r²SCAN+rVV10 run on bare W(110) surface, reaction Ru(dmpd)2 → C14H21Ru* + H* (by C-H scission; Ru(dmpd)2 = bis(2,4-dimethylpentadienyl)ruthenium), 1.13 nm² surface unit cell (remark: crowded by its periodic images) finished: dTS(C–H) of the bond cleaved in the reaction = 1.44 Å, lower bound for the imaginary normal-mode frequency of the first-order saddle point = 973 cm^-1, ΔZPE‡ relative to the separated reactants = -0.52 eV
r²SCAN+rVV10 run on bare Ru(0001) surface, reaction NMe2* → MeN=CH2* + H* (ligand's decomposition on a metal; following HNMe2 → NMe2* + H), surface cell area 1.01 nm² finished: d(C–H) at the TS (bond cleaved) = 1.49 Å, lower bound on the size of the imaginary frequency along the reaction coordinate at the TS = 876 cm^-1